Simulation summary

H-terminated 4H-SiC(112̄0), reaction H* → H(g) (desorption of a radical) at a surface Si atom, surface supercell of 1.07 nm²
functional: r2SCAN+rVV10
length of the Si-H bond before it breaks: 1.49 Å

a free-standing (100) film of 5 cation layers cut from α-PbO2-type (Pbcn) GeO2, indexed on a 4.3 × 5.3 × 4.8 Å cell, bare
functional: r2SCAN+rVV10
remark: not checked against measurements
spacing between cation layers 1 and 2 (counted from the surface, mean of both faces): 2.117 Å
spacing between cation layers 2 and 3 (counted from the surface, mean of both faces): 2.152 Å

single gas-phase pair of neutral Kr and Te atoms, lowest state found, E(AB) − E(A) − E(B)
functional: scalar-relativistic ωB97M-V
remark: not checked against measurements
interaction energy (2.2 Å apart): 2.667 eV
interaction energy (2.4 Å apart): 1.489 eV
interaction energy (2.6 Å apart): 1.047 eV
interaction energy (2.8 Å apart): 0.663 eV
interaction energy (3 Å apart): 0.317 eV
interaction energy (3.25 Å apart): 0.105 eV

O(2×1)/Mo(110) with threefold-hollow adsorption at θ_O = 0.5, C atom (bonded to H and 2 C; one of 2 alike) of intact adsorbed thiophene, adsorbed at a surface density of 0.89 × 10¹⁴ per cm²
functional: r2SCAN+rVV10
bond length C-H: 1.08 Å
shortest bond length C-C: 1.36 Å
longest bond length C-C: 1.42 Å
height above the adsorbate-free surface's top heavy atom: 2.9 Å

amorphous mixed oxide of indium, gallium and zinc in the atomic proportions 1:1:2, Zn atom (neighbours O at 1.97, 1.98 and 2.17 Å; H at 1.53 Å; nearest metal Zn at 2.83 Å; 1.53 Å from the defect) at interstitial H (charge -1; as H on metal; nearest metals Zn at 1.5 Å, In at 2.0 Å, In at 3.3 Å, Zn at 3.6 Å and In at 3.7 Å)
functional: r2SCAN ΔSCF
remark: not checked against measurements; a learned potential made the glass; usually not the lowest form at this charge; includes a lasting rearrangement of the glass; without the cell's charged background, about 0.2 eV higher per unit of positive charge
core-level Zn 2p binding-energy shift (relative to its element's mean in the defect-free film): 0.39 eV

formation of Al(CH₃)₂ and CH₃Cl from Al(CH₃)₂Cl and CH₃ via gas-phase abstraction
functional: transition-state theory with Eckart tunneling on PBE0-D3(BJ)//ωB97X-D3(BJ)
log10 of the rate constant in cm³ molecule⁻¹ s⁻¹ (100 °C, high-pressure limit): -31.2
log10 of the rate constant in cm³ molecule⁻¹ s⁻¹ (200 °C, high-pressure limit): -27.3
log10 of the rate constant in cm³ molecule⁻¹ s⁻¹ (300 °C, high-pressure limit): -24.7
log10 of the rate constant in cm³ molecule⁻¹ s⁻¹ (400 °C, high-pressure limit): -22.9

second transition state in the aqueous oxidation of the Si-H bond of Si(SiH3)3-H (a cluster model of silicon) by ClO⁻, 3 further explicit waters, etchant at 1 mol/L, multistep oxidation; at this point: H-O forms, Si-H breaks and O-Cl breaks
functional: B3LYP-D4/C-PCM
Si-H distance (bond to the leaving group): 1.570 Å
magnitude of the imaginary frequency: 465 cm-1

attack of H₃PO₄(aq) that breaks the Si–N bond of Si(NHSiH₃)F₂-NHSiH₃ (a cluster representing silicon nitride), 3 additional explicit H₂O, etchant at 1 mol L⁻¹, associative reaction path
functional: ωB97M-V/SMD//B3LYP-D4
remark: this method missed its lab check; ωB97M-V's Si-N barriers are far below those from measured etch rates
Gibbs energy barrier at 25 °C (largest rise from the reactants or any minimum reached first): 35.4 kJ/mol
log10 of the Eyring rate per bond in s⁻¹ (25 °C, 1 mol/L of etchant): 6.6
log10 of the second-order Eyring rate constant per bond in L mol⁻¹ s⁻¹ (25 °C, dilute limit): 6.6

gaseous Te(OEt)2, name: diethoxotellurium
functional: B2GP-PLYP-D3(BJ)//ωB97X-D3(BJ)
remark: not checked against measurements
vertical ionization energy: 8.04 eV
adiabatic ionization energy: 7.68 eV
adiabatic electron affinity: 1.15 eV
anion vertical detachment energy: 2.69 eV

amorphous Si3N4 with 4.3 NH2 and 4.3 NH per nm², reaction [C2H3O2]* + MoCl5 → Cl* + [C2H3O2]MoCl4 at a full inhibitor layer of acetic acid (bound by AcOH + NH2* → C2H3O2* + NH3; 4.3 per nm²), less one molecule per cell,, 1.16 nm² cell
functional: HSE06-D3(BJ)//r2SCAN+rVV10
remark: not checked against measurements; its edge-sharing tetrahedra may be unusually reactive; one patch of a glass that a learned potential made; the slab has a lower form
transition-state energy (relative to the separated reactants): 0.99 eV
activation barrier (from the adsorbed state): 2.31 eV
reaction energy (from the separated reactants to the separated products): -0.03 eV

gas-phase reaction GaBr3(NMe3) → GaBr3 + NMe3
functional: a collision-limit estimate on ωB97M(2)//PBE0-D3(BJ)
remark: not checked against measurements
log10 of an upper bound on the high-pressure rate constant in s⁻¹ (200 °C): 1.6
log10 of an upper bound on the high-pressure rate constant in s⁻¹ (300 °C): 4.6
log10 of an upper bound on the high-pressure rate constant in s⁻¹ (400 °C): 6.7

Si(100)-2×1 slab with the dangling bond of every dimer atom saturated by one H, reaction Si-H* + SiMe3(NHSiMe3) → Si-SiMe3* + SiMe3(NH2) (ligand exchange on a hydrogen-ended surface), simulation cell of area 1.18 nm²
functional: HSE06-D3(BJ)//r2SCAN+rVV10 with a ωB97M-V cluster correction
remark: not checked against measurements
activation barrier (from the adsorbed state): 1.69 eV
transition-state energy (relative to the separated reactants): 1.11 eV
reverse barrier (from the adsorbed products): 1.28 eV
overall barrier (largest rise from any state to a later one, desorption included): 1.69 eV